With r2SCAN+rVV10, we obtain for a top Mg atom (originally bonded to 5 Cl) carrying 2 I (the surface has 2 Cl fewer) on (10-14) MgCl$_2$ (periodic surface cell, 1.56 nm² in area) a QTAIM charge of the Mg atom of 1.71 e, a Σq_Bader over the ligands of -1.59 e, a Δz of the Mg atom (positive outward) of 0.13 Å, a shortest bond distance from the Mg atom to the surface of 2.40 Å and a CN of Mg to the surface (remaining bonds, excluding ligands) of 3.

With r2SCAN+rVV10, we obtain for a top Mg atom (originally bonded to 5 F) carrying 1 CO on MgF2(110) (1.58 nm² cell) a QTAIM charge of the Mg atom of 1.79 e, a Σq_Bader over the ligands of 0.02 e, a Δz of the Mg atom (positive outward) of 0.08 Å, a shortest bond distance from the Mg atom to the surface of 1.96 Å and a CN of Mg to the surface (remaining bonds, excluding ligands) of 5.